DFT results

With PBEsol on rescaled r2SCAN geometries, we obtain for an unsupported nanowire of diameter 1.18 nm with its axis along [110], made of osmium monosilicide (space group Pm-3m, No. 221) (36 atoms per unit cell, composition Os18Si18, T = 300 K, transport along the wire axis) (remark: not checked against measurements; functionals differ widely on its moments; its moments gain little, and may vanish with more k-points) a G_ball of 9.88 G₀, a ballistic conductance per unit area of 0.697 ×10¹⁵ S/m², a specific ballistic conductance (G/A) divided by its bulk value of 1.48 and a bulk-normalized conductivity (CRTA, same τ as bulk) of 0.427.
With PBEsol on rescaled r2SCAN geometries, we obtain for an unsupported nanowire of diameter 1.05 nm with its axis along [110], made of hafnium mononitride (space group Fm-3m, No. 225) (24 atoms per unit cell, composition Hf12N12, T = 300 K, transport along the wire axis) (remark: not checked against measurements; another spin state competes) a G_ball of 4.31 G₀, a ballistic conductance per unit area of 0.391 ×10¹⁵ S/m², a specific ballistic conductance (G/A) divided by its bulk value of 0.334, a bulk-normalized conductivity (CRTA, same τ as bulk) of 0.158 and a relative contribution of the majority spin channel to the total ballistic conductance of 44 %.
Calculations on an unsupported nanowire of diameter 1.14 nm with its axis along [110], made of platinum dialuminide (space group Fm-3m, No. 225) (25 atoms per unit cell, composition Al16Pt9, T = 300 K, transport along the wire axis) with RPBE on rescaled r2SCAN geometries (remark: not checked against measurements) yield a ballistic conductance at E − EF = -0.2 eV of 7.36 G₀, a ballistic conductance at E − EF = -0.1 eV of 8.72 G₀, a ballistic conductance at E − EF = +0.1 eV of 6.58 G₀ and a ballistic conductance at E − EF = +0.2 eV of 6.70 G₀.
Calculations on an unsupported nanowire of diameter 0.76 nm with its axis along [100], made of ScAl (space group Pm-3m, No. 221) (8 atoms per unit cell, composition Al4Sc4, T = 300 K, transport along the wire axis) with RPBE on rescaled r2SCAN geometries (remark: not checked against measurements) yield a ballistic conductance at E − EF = -0.2 eV of 2.23 G₀, a ballistic conductance at E − EF = -0.1 eV of 3.24 G₀, a ballistic conductance at E − EF = +0.1 eV of 3.13 G₀ and a ballistic conductance at E − EF = +0.2 eV of 3.34 G₀.
With RPBE on rescaled r2SCAN geometries, we obtain for an unsupported nanowire of diameter 2.05 nm with its axis along [0001], made of molybdenum phosphide (space group P-6m2, No. 187) (73 atoms per unit cell, composition Mo37P36, T = 300 K, transport along the wire axis) (remark: not checked against measurements; functionals differ widely on its moments; its moments gain little, and may vanish with more k-points) a ballistic conductance at E − EF = -0.2 eV of 21.3 G₀, a ballistic conductance at E − EF = -0.1 eV of 17.7 G₀, a ballistic conductance at E − EF = +0.1 eV of 19.9 G₀ and a ballistic conductance at E − EF = +0.2 eV of 17.8 G₀.
Calculations on an unsupported nanowire of diameter 1.18 nm with its axis along [2-1-10], made of tantalum disilicide (space group P6222, No. 180) (36 atoms per unit cell, composition Ta12Si24, T = 300 K, transport along the wire axis) with PBEsol on rescaled r2SCAN geometries (remark: not checked against measurements; partly reconstructed from the ideal cut) yield a G_ball of 2.83 G₀, a ballistic conductance per unit area of 0.203 ×10¹⁵ S/m², a specific ballistic conductance (G/A) divided by its bulk value of 0.544, a bulk-normalized conductivity (CRTA, same τ as bulk) of 0.229 and a relative contribution of the majority spin channel to the total ballistic conductance of 56 %.
Calculations on an unsupported nanowire of diameter 1.62 nm with its axis along [110], made of tantalum arsenide (space group I41md, No. 109) (58 atoms per unit cell, composition Ta29As29, T = 300 K, transport along the wire axis) with RPBE on rescaled r2SCAN geometries (remark: not checked against measurements; partly reconstructed from the ideal cut; a lower structure may have been missed) yield a G_ball of 3.46 G₀, a ballistic conductance per unit area of 0.127 ×10¹⁵ S/m², a specific ballistic conductance (G/A) divided by its bulk value of 2.91 and a bulk-normalized conductivity (CRTA, same τ as bulk) of 0.775.
With RPBE on rescaled r2SCAN geometries, we obtain for an unsupported nanowire of diameter 1.15 nm with its axis along [2-1-10], made of ditantalum nitride (space group P-3m1, No. 164) (24 atoms per unit cell, composition Ta16N8, T = 300 K, transport along the wire axis) (remark: not checked against measurements) a G_ball of 5.28 G₀, a ballistic conductance per unit area of 0.385 ×10¹⁵ S/m², a specific ballistic conductance (G/A) divided by its bulk value of 0.567, a bulk-normalized conductivity (CRTA, same τ as bulk) of 0.227 and a relative contribution of the majority spin channel to the total ballistic conductance of 56 %.